Task: estimate the RPBE//rev-vdW-DF2 result for the reaction MoO2Br2* → MoO2Br* + Br* on Mo(321) precovered with 6.3 Br per nm² (1.11 nm² cell) (remark: the layer rearranges into a higher form than its reference, and a lower one may exist; the saddle has no imaginary mode on a rigid slab).
Answer: activation energy from the adsorbed reactant 0.42 eV